Calculations on the reaction Rh(EtCp)(cod)* → Rh(cyclo[CH2CH2CHCHCH2CHCHCH])(EtCp)* + H* on Rh(111) precovered with 5.7 CO per nm² (1.57 nm² cell, cod: 1,5-cyclooctadiene) with harmonic transition-state theory on optB88-vdW//rev-vdW-DF2 (remark: the same calculation in rev-vdW-DF2 missed its lab check on clean surfaces' barriers; the barrier may be too high, as the path starts above the reactants' lowest state; may be too fast, as any rise to the separated fragments isn't counted) yield a log10 k_fwd (s⁻¹) at 200 °C of 5.2, a log10 k_fwd (s⁻¹) at 300 °C of 6.6 and a log10 k_fwd (s⁻¹) at 400 °C of 7.7.
With harmonic transition-state theory on RPBE//rev-vdW-DF2, we obtain for the reaction Ir(MeCp)(cod)* → Ir(cyclo[CCH2CH2CHCHCH2CH2CH])(MeCp)* + H* on Ir(211) precovered with 7.7 NH per nm² (1.82 nm² cell, cod: 1,5-cyclooctadiene) (remark: DFT didn't follow the whole path; may be too fast, as any rise to the separated fragments isn't counted; the reactant is unbound in this method, so this means little) a log10 k_fwd (s⁻¹) at 200 °C of -29.5, a log10 k_fwd (s⁻¹) at 300 °C of -22.8 and a log10 k_fwd (s⁻¹) at 400 °C of -18.1.
With harmonic transition-state theory on rev-vdW-DF2, we obtain for scission of surface-bound CH₃OH into surface-bound CH₃ and OH on Mo(110) predosed with Cl to 5.3 atoms/nm² (supercell area of 1.12 nm²) (remark: this method missed its lab check on clean surfaces' barriers; a structure isn't fully relaxed; a lower path, on which other bonds change too, may exist) a log10 k_fwd (s⁻¹) at 200 °C of 1.3, a log10 k_fwd (s⁻¹) at 300 °C of 3.5, a log10 k_fwd (s⁻¹) at 400 °C of 5.1 and a log10(reaction probability per collision from the gas) at 300 °C, site blocking by the layer ignored of -8.0.
Calculations on the reaction Ru(PhEt)(chd)* → Ru(PhEt)* + chd* on Ru(10-11) (PhEt: ethylbenzene, chd: 1,3-cyclohexadiene) with harmonic transition-state theory on RPBE//rev-vdW-DF2 (remark: an adsorbed state has a lower form, perhaps behind a barrier; only an estimate, as no saddle converged) yield a log10 k_fwd (s⁻¹) at 200 °C of -18.7, a log10 k_fwd (s⁻¹) at 300 °C of -13.0 and a log10 k_fwd (s⁻¹) at 400 °C of -9.0.
Calculations on the reaction Cu(iPr-amd)* → Cu* + iPr-amd* on Al/Cu-terminated θ-CuAl2(101) (iPr-amd: N,N'-diisopropylacetamidinate) with harmonic transition-state theory on RPBE//rev-vdW-DF2 (remark: the saddle has no imaginary mode on a rigid slab) yield a log10 k_fwd (s⁻¹) at 200 °C of 8.4, a log10 k_fwd (s⁻¹) at 300 °C of 9.1, a log10 k_fwd (s⁻¹) at 400 °C of 9.7, a log10 of the reverse rate constant in s⁻¹ at 300 °C, per site at unit coverages of 7.2 and a base-10 logarithm of the reactive sticking coefficient at 300 °C of 0.0.